Computed values

crystal, symmetry, case, method, remark, result
InGa3P3As, Cm, -, HISS+SOC, -, theoretical bandgap energy 2.14 eV
Ba2ZrTiN4, P4mm, "+2.4% biaxial strain in the (001) plane, other dimensions held", LAK, -, theoretical bandgap energy 1.43 eV
Mg5SSeTe3, R3m, -0.8% uniaxial strain along [0001], DFT (r2SCAN), -, atomic volume 29.7 Å^3/atom
ordered Ga₀.₆In₀.₄As₀.₈Sb₀.₂, "Cm, No. 8", -, DFT (LDA), doubtful: it includes the strain energy of another functional's geometry, E_f -0.21 eV/atom
PtTeCl2, P21/m, -, hybrid DFT (HSE06), -, theoretical bandgap energy 2.11 eV
LaTaGe, "P4/nmm, No. 129", same cell size and shape as LaZrGe, DFT (r2SCAN), -, phonon-limited basal-plane resistivity at 300 K 55.78 μΩ·cm; 300 K lattice-scattering resistivity along c 120.3 μΩ·cm; EPC constant λ 0.308; mean free path of electrons at 300 K 4.779 nm
InGdPtGe₂, "I4̄m2, No. 119", -, DFT-PBEsol, -, magnetic moment per atom 1.37 μB per atom
RbInO2, R-3m, -1.5% uniaxial strain along [0001], DFT (r2SCAN), -, theoretical minimum direct band gap 2.938 eV
GeSiC2, R3m, -1% uniaxial strain along [0001], DFT (r2SCAN), -, atomic volume 11.5 Å^3/atom
Al₃P₂As, "P3m1, No. 156", under 3 GPa, hybrid DFT (HSE06), -, theoretical minimum direct band gap 3.293 eV
K₂MgSiS₄, "I4̄2m, No. 121", -, DFT-PBEsol, -, ΘD (elastic) 301.6 K
Al₃BN₂P₂, "Cm, No. 8", -, hybrid DFT (HSE06), -, theoretical minimum direct band gap 1.182 eV; directionally averaged hole effective mass (harmonic mean) 0.384 m_0
silver tantalate, "C2/m, No. 12", (010) plane strained biaxially by +1.6%, DFT (r2SCAN), -, largest O–ligand distance in the first coordination shell 2.269 Å; strain along the (010) plane normal -1.523 %
Sc₂GaN₃, "P3̄m1, No. 164", (0001) plane strained biaxially by +1%, DFT-PBEsol, -, atomic volume 10.7 Å^3/atom
ZrPtS₂Se₂, "P3̄m1, No. 164", -, HSE12, -, theoretical minimum direct band gap 1.631 eV
ordered In₀.₅Ga₁.₅NAs, "P3m1, No. 156", -, DFT-PBEsol, -, bulk elastic modulus 88 GPa